compound & system & theory & remark & result \\
\hline
α-cristobalite SiO2(101) with 4.9 single silanols per nm² & reaction O-SnMe3* + NH3 → O-SnMe2(NH2)* + CH4 (co-reactant's ligand exchange; following O-H* + SnMe4 → O-SnMe3* + CH4; the grafted Sn is bonded to one O of the surface), 1.63 nm² cell & r2SCAN+rVV10 & this method missed its lab check on barriers; a higher saddle may lie on the way & E(TS) − E(adsorbed reactants) 1.54 eV; transition-state energy relative to the separated reactants 0.85 eV; reverse activation barrier from an intermediate 1.63 eV \\
hydroxylated α-Al2O3(0001), with 15.3 bridging OH per nm² & reaction O-Ta(NtBu)(NEt2)2* + H2O → O-Ta(NtBu)(NEt2)(OH)* + HNEt2 (co-reactant's ligand exchange; following O-H* + Ta(NtBu)(NEt2)3 → O-Ta(NtBu)(NEt2)2* + HNEt2; the grafted Ta is bonded to one O and two OH of the surface), 1.37 nm² cell & r2SCAN+rVV10 & this method missed its lab check on barriers; a higher saddle may lie on the way; a lower path may exist & E(TS) − E(adsorbed reactants) 1.36 eV; transition-state energy relative to the separated reactants 0.57 eV; reverse barrier from the adsorbed products 0.70 eV \\
otherwise hydrogen-terminated Ge(001) 2x1 surface & reaction SnH3* + H* → SnH2* + H2(g) (elimination from an adsorbed fragment; the group's H leaves with the other site's H) at the two atoms of one dimer (Ge-SnH3 and Ge-H), lateral cell area of 2.56 nm² & r2SCAN+rVV10 & not checked against measurements & ΔE‡ 1.64 eV \\
H-terminated AlN(0001) apart from the reaction site & reaction AlCl3(g) + NH2* → NH(AlCl2)* + HCl(g) (exchange with a surface group; the two bonds swap partners) at a surface Al atom, H coverage of 3/4 monolayer, adjacent Al-H group, surface supercell of 1.00 nm² & RPBE//r2SCAN+rVV10 & not checked against measurements; a higher saddle may lie on the way; a lower path may exist; no saddle was found; the surface rearranged as it relaxed & activation energy from the start of the reaction path 2.41 eV \\
β-Si3N4(0001) with 6.0 NH2 and 6.0 NH per nm² & etch step (*N)SnF3 + HCl(g) → *NH + SnClF3(g) (HCl breaking the last Sn-N back bond; once the site has reacted with 2 HF; Sn in place of the reacting Si atom; the site also has a dative bond to *NH; the site also has a dative bond to *NH2), 1.50 nm² cell & r2SCAN+rVV10 & this method missed its lab check on barriers; a higher saddle may lie on the way; a proton is already shared or passed in the adsorbed state; the saddle covers only a later part of the step & E(TS) − E(adsorbed reactants) 1.26 eV \\
Si(110), with one H on each top Si atom & etch step (*Si)(*SiH)2SiI + I(g) → (*SiH)2SiI2 + *Si• (I• breaking the Si-Si back bond), 1.25 nm² cell & HSE06-D3(BJ)//r2SCAN+rVV10 with a ωB97M-V cluster correction & r2SCAN+rVV10 missed its lab check on barriers; semilocal DFT tends to lower or remove radicals' barriers & forward activation barrier starting from the adsorbed reactant 0.91 eV; activation barrier in the reverse direction 0.78 eV \\
Si$_{0.5}$Ge$_{0.5}$(100) (2×1) reconstruction with one F on each atom of the dimers & etch step (*Ge)2GeF2 → the surface without it + GeF2(g) (GeF2 leaving; once the site has reacted with 1 F2), A = 1.22 nm² per surface cell & rev-vdW-DF2//r2SCAN+rVV10 & r2SCAN+rVV10 missed its lab check on barriers; one random arrangement of the alloy & kinetic barrier 1.16 eV \\
fluorinated monoclinic HfO$_{2}$($\bar{1}$11) surface at a F coverage of 18.3 nm⁻² & ligand transfer F* + PCl3 → Cl* + PFCl2, which hands Cl to a top Hf atom (originally bonded to 5 F and 3 O), A = 1.31 nm² per surface cell & HSE06-D3(BJ)//r2SCAN+rVV10 & r2SCAN+rVV10 missed its lab check on barriers; a lower path may exist; the starting site has a lower form; the surface is metastable, as it has a lower form & forward activation barrier starting from the adsorbed reactant 1.68 eV; transition-state energy relative to the separated reactants 1.02 eV; reverse barrier from the adsorbed products 0.95 eV \\
clean SrO-terminated (001) surface of tetragonal SrTiO$_{3}$ & etch step SF6(g) → 2 F (each on 2 Sr) + SF4 (on 1 Sr), where the SF4 is held only through its F, with no bond from its S to the surface (SF6 breaking its S-F bond), A = 1.21 nm² per surface cell & RPBE//r2SCAN+rVV10 & not checked against measurements; a spin crossing wasn't calculated & forward activation barrier starting from the adsorbed reactant 0.06 eV; transition-state energy relative to the separated reactants 0.19 eV; activation barrier in the reverse direction 1.29 eV; effective barrier, defined as the largest rise from any state to a later state 0.19 eV \\
BPSG with an atomic ratio B:P:Si = 3:2:14 (modeled as Si$_{28}$B$_{6}$P$_{4}$O$_{75}$) & reaction B-O + CH3OH → B-OCH3 + H-O of one molecule with one B-O bond, at the bond site of the lowest-energy saddle point identified & rev-vdW-DF2 on r2SCAN+rVV10 geometries & barely checked against measurements; the glass is a bond-switching model; probably about 0.2 eV too low, to judge by coupled cluster on molecules & ΔE‡ relative to the molecule's lowest minimum beside the bond 0.91 eV \\
Cl-covered Ge(001)-2×1 & reaction Ge2H6(g) + Cl* → GeH3* + GeH3Cl(g) (exchange with a surface group; the two bonds swap partners) at a surface Sn atom next to Ge, 2.56 nm² cell & ωB97M-V//r2SCAN+rVV10 with a CCSD(T) cluster correction & not checked against measurements; other bonds change too & surface reaction barrier from the adsorbed reactant, E$_{act}$ 1.83 eV; transition-state energy relative to the separated reactants 1.41 eV; reverse barrier from the adsorbed products 2.13 eV; overall activation energy, largest rise from any state to a later one, with desorption included 1.83 eV \\